Computed values

Q: What does rev-vdW-DF2 give for CH3C(N)CO adsorbed on Cu(111)?
A: The nearest surface Cu distance from adsorbate C is 2.01 Å, the nearest surface Cu distance from adsorbate N is 1.94 Å, the intramolecular C–H bond length of the adsorbed species is 1.10 Å, the longest C–C bond in the adsorbed species is 1.55 Å, the intramolecular C–N bond length of the adsorbed species is 1.30 Å and the intramolecular C–O bond length of the adsorbed species is 1.20 Å.